DFT results

| formula | symmetry | system | functional | remark | result |
|---|---|---|---|---|---|
| TaRhSi | Pnma | - | r²SCAN+rVV10 | - | computed bandgap 0.00 eV |
| Au2CdSiSe2S2 | C2, #5 | - | G0W0 from r²SCAN (with r²SCAN's spin-orbit coupling added) | - | computed minimum direct band gap (G0W0+SOC) 3.21 eV; computed energy of the minimum direct gap above Eg in G₀W₀ with SO coupling 0.42 eV |
| scheelite zirconium germanate (001) | - | - | r2SCAN | on (001), O next to Zr, H to O and Zr | activation energy for H2O* dissociation (this run's DFT functional) 0.38 eV; energy of the H2O splitting transition state in the functional used for this attempt -0.62 eV |
| Nb2ThN4 | Cmcm, #63 | - | r2SCAN | - | density 9.07 g/cm^3; E_hull (compound itself excluded from the hull) 76 meV atom⁻¹; atomization energy per atom 6.87 eV atom⁻¹; electronic density of states at the Fermi level N(EF) 0.21 per eV per atom |
| ZnMgO2 | Pnma, #62 | - | r2SCAN | - | total magnetic moment per atom 0.00 μB/atom |
| Al3VHf2 | R-3m, #166 | - | r2SCAN | - | formation energy -0.49 eV atom⁻¹ |
| CuSi2P3 | Cc, #9 | - | HSE06 | - | computed smallest direct gap 0.98 eV |
| Ca2Fe2O7 | Fd-3m | - | r²SCAN+U | - | density 4.13 g/cm^3; E_hull (compound itself excluded from the hull) 145 meV atom⁻¹; electronic density of states at the Fermi level N(EF) 0.13 per eV per atom |
| GaY3Te2 | C2/m, #12 | - | r2SCAN | - | bulk modulus B0 58 GPa |
| InBi7Sb8O32 | C2, #5 | - | G0W0 with spin-orbit coupling | - | computed bandgap 4.12 eV |
| shandite Sn2Rh3S2 | R-3m, #166 | - | r²SCAN+rVV10 | - | formation energy -0.57 eV atom⁻¹ |
| Zn3Zr | P63/mmc, #194 | - | r2SCAN | - | shear modulus 43 GPa; E-modulus 114 GPa |
| Sr2Rh2Ga | C2/c | (11-1) surface | RPA, on RPBE's structures | - | E_ads(H) from the RPA -0.94 eV |
| WY6O12 (21-31) | R-3, #148 | - | r²SCAN+rVV10 | - | E_surf 1.22 J/m2 |
| AlInNa2Te4 | I-4, #82 | - | r²SCAN+rVV10 | - | formation energy -0.76 eV atom⁻¹ |
| Y7Cu2Te2 | Imm2 | - | HSE06 | - | computed bandgap 0.00 eV |